| compound | symmetry | case | theory | result |
|---|---|---|---|---|
| sodium cadmium phosphide NaCd4P3 | No. 166 | - | r2SCAN | ΔHf -0.27 eV/atom |
| BaNbO2N | Pmc21 | - | r2SCAN | ε∞ 5.82; minimum optical vibrational frequency 87 cm-1; highest Γ-point phonon frequency including LO–TO splitting 973 cm-1; highest principal index of refraction 2.47; largest principal Born effective charge of Nb 6.94 e |
| P3TeZr4 | No. 187 | wavelength: 633, thickness: 10 | PBEsol | CIE b* 3; metric chroma (C*) 3; solar absorptivity of a planar surface 46 %; visible light transmittance of a film 10 nm thick 25 %; spectral width of the hyperbolic region 0.00 eV; reflectance contrast between polarisations at 633 nm 9 points |
| cadmium gallium hafnium nitride CdGa2HfN4 | No. 160 | - | r²SCAN+rVV10 | density 8.13 g cm⁻³; E_coh 5.01 eV/atom |
| CuZr3Te6 | P21/m | - | PBEsol | net magnetic moment μ 0.00 μB/atom |
| nickel telluride Ni5Te4 | No. 25 | - | r2SCAN | ΔHf -0.18 eV/atom |
| lanthanum germanide La3Ge | No. 63 | - | r2SCAN | atomic volume 32.8 Å³ per atom |
| Hf-Ti-Ta compound HfTi4Ta | No. 191 | - | r2SCAN | net magnetic moment μ 0.00 μB/atom |
| erbium niobium carbide ErNb4C5 | No. 2 | - | r2SCAN | density 8.39 g cm⁻³; signed distance to the hull of all other phases (positive above) 12 meV per atom; electronic density of states at the Fermi level N(EF) 0.29 per eV per atom |
| MoTeS | P63mc | - | a calculation of effective masses (r²SCAN on HSE06+D3's structure, without spin-orbit coupling) | smallest principal effective mass of holes 0.65 m_e; mh* along the heaviest direction 2.24 m_e; VB1–VB2 splitting at the VBM 0.34 eV; minimum CB to CB+1 separation ΔE_min around the CBM 0.58 eV; closest approach in energy of the top valence band to the next lower band around the VBM 0.06 eV |
| BrLa3O4 | No. 123 | - | r2SCAN | calculated energy gap 3.31 eV |
| AsF5Hg2O | No. 6 | - | HSE06 | calculated direct band gap 3.49 eV |